PBEsol gives CsRbCd₂Sb₂ (P4mm) a formation energy of -0.39 eV per atom.
optB88-vdW gives HgP2 (P63/mmc) a formation energy of 0.01 eV per atom.
r2SCAN+SOC predicts that Ti₂IrRh₃Sn₂ (C222) has a formation energy of -0.75 eV per atom.
r2SCAN-L predicts that Ni2HfAs2 (P-3m1) has a formation energy of -0.57 eV per atom.
r2SCAN predicts that Sn₂GePb₅ (Cmm2) has a formation energy of 0.16 eV per atom.
rev-vdW-DF2 predicts that Cd₃Hg₃S₂Se₄ (P3m1) has a formation energy of -0.37 eV per atom.
OFR2 predicts that L21 MnFe2Ga (Fm-3m) (remark: not the ground state) has a formation energy of -0.08 eV per atom.
MACE-MPA-0 (machine-learned potential) gives K3La3S3Te2Se (Cm) a formation energy of -1.76 eV per atom.
HSE06 gives RbI₂ (I4/mmm) a formation energy of -1.19 eV per atom.
PET-OMAD-S (machine-learned potential) gives Ti₄Mo (I4/m) a formation energy of -0.04 eV per atom.
PBEsol predicts that AlP (aluminium phosphide) (P4₂/mnm) has a formation energy of -0.50 eV per atom. In experiments on AlP (F-43m), the formation enthalpy is -39.8 kcal/mol (298 K).
BEEF-vdW predicts that RuPdInGa (Pmmm) has a formation energy of -0.29 eV per atom.
HSE06 gives Pb₂Zn₂S₃Te (Pm) a formation energy of -0.62 eV per atom.
r2SCAN predicts that Mg₂CuGaS₄ (I4̄2m) has a formation energy of -1.17 eV per atom.
MACE-MPA-0 (machine-learned potential) predicts that CuSn₂ (Fm3̄m) has a formation energy of 0.03 eV per atom.
LAK gives LaSc₂Ga₂ (I4/mmm) (remark: doubtful: it includes the strain energy of another functional's geometry) a formation energy of -0.55 eV per atom.